{"compound": "ZnEt2 adsorbed on bare β-Ga2O3(010)", "system": "coverage 0.73 per nm², reacted: split into ZnC2H5 (on Ga and O) and C2H5 (on Ga), 1 Zn-C bond opened", "method": "rev-vdW-DF2//r²SCAN+rVV10", "remark": "not checked against measurements; the surface is metastable, as it has a lower form; other products may be lower", "adsorption energy with surface reaction, referenced to the gas-phase molecule (exothermic negative) [eV]": -2.74}